1. monoclinic Pb₃ZnSTe₂Se [Pm], [001] axis strained uniaxially by -2.4%: PBEsol theoretical min. direct gap 0.474 eV
2. tetragonal HfIrCuSn [I4̄m2]: HSEsol+SOC theoretical min. direct gap 1.380 eV
3. trigonal YAgSeS [P3m1], (0001) in-plane biaxial strain of -1%: r2SCANh theoretical min. direct gap 2.796 eV
4. Hf3Pt2SSe9 [P3m1]: DD-r2SCANH theoretical min. direct gap 1.657 eV
5. trigonal ordered In₀.₂₅Ga₀.₇₅P₀.₇₅Sb₀.₂₅ [P3m1], (112̄0) in-plane biaxial strain of +0.8%: HSEsol+SOC (remark: doubtful: the gap is so narrow that the bands may be crossed or inverted) theoretical min. direct gap 0.109 eV
6. AlSb [F-43m], +1% biaxial strain in the (111) plane: PBEsol theoretical min. direct gap 1.265 eV [observed: unstrained AlSb (F-43m): smallest direct gap 2.3 eV (300 K)]
7. tetragonal Fr₂RbH₃ [I4/mmm], (100) in-plane biaxial strain of -2%: HSEsol+SOC theoretical min. direct gap 2.813 eV
8. Al4SnSiS2 [I-4]: DD-RSH-CAM theoretical min. direct gap 1.807 eV